[MACE-MPA-0 (machine-learned potential)] Sn2HfSiO8 (Cmm2): formation energy per atom = -2.5 eV atom⁻¹
[PBEsol] rock-salt TaC (Fm-3m) (remark: without LO-TO splitting): top zone-centre optical mode = 561 cm-1
[PBE+D3(BJ)] In5GaSbBi5 (Pmm2), +1% uniaxial strain along [010]: distance from Bi to its farthest first-shell neighbor = 3.141 Å, mean strain normal to the load axis = -0.384 %
[PBEsol] AlBNAs (R3m): lattice constant a = 3.251 Å, lattice constant c = 16.25 Å, mass density = 4.243 g/cm³, average distance from each atom to its closest neighbor = 1.791 Å, shortest N–neighbor distance in the first coordination shell = 1.581 Å, distance from N to its farthest first-shell neighbor = 1.581 Å